Simulation summary

triclinic La<sub>3</sub>Mo<sub>2</sub>O<sub>10</sub> in #1 | GW (G0W0@r2SCAN) | theoretical energy band gap: 1.1 eV
Ti2VZn2 in C2/m | r2SCAN+SOC | anisotropy constant K: 0.013 MJ/m³ | magnetic anisotropy energy (MAE): 0.0060 meV per magnetic atom
tetragonal CaCu<sub>2</sub>O<sub>4</sub> in #88 | GW (G0W0@r2SCAN) | theoretical minimum vertical gap between the valence and conduction bands: 1.77 eV | quasiparticle residue at the top of the valence band: 0.65 | quasiparticle weight at the conduction band minimum: 0.67 | theoretical band gap including spin-orbit coupling: 1.74 eV | theoretical SOC-corrected minimum direct gap: 1.77 eV
amorphous In<sub>13</sub>Sb<sub>55</sub>Se<sub>32</sub> | r2SCAN with HSE06's shift (remark: a learned potential made the glass; this method failed a lab check: Tauc gap, between like materials) | theoretical Tauc gap: 0.293 eV
rhombohedral Sr<sub>2</sub>NiIrZn<sub>6</sub> in #166, Mössbauer signal from 193Ir nuclei | r2SCAN | Ir Mössbauer ΔE<sub>Q</sub>: 0.54 mm/s | V<sub>zz</sub> at the Ir nucleus: 3.49 ×10²¹ V/m² | EFG asymmetry parameter η at the Ir site: 0.03
monoclinic Hf<sub>3</sub>O<sub>3</sub>N<sub>2</sub> in #8, Al dopant on a Hf site, Wyck. 2a, frac. coords. 0 0 0, most defect-favoring growth limit | r2SCAN with HSE06 band edges (remark: further charges may be stable) | formation energy with the Fermi level at midgap: 1.60 eV
trigonal Bi<sub>2</sub>Sn<sub>2</sub>Te<sub>5</sub> in #164 | r2SCAN+rVV10 | V<sub>zz</sub> at the Bi nucleus: 2.70 ×10²¹ V/m² | magnitude of e²qQ/h at the Bi site: 27.5 MHz | highest pure quadrupole resonance frequency of bismuth: 4.59 MHz | V<sub>zz</sub> at the Sn nucleus: -4.81 ×10²¹ V/m²
SrAu2Ga in Pnma | r2SCAN | V<sub>zz</sub> at the Au nucleus: -27.9 ×10²¹ V/m² | EFG asymmetry parameter η at the Au site: 0.69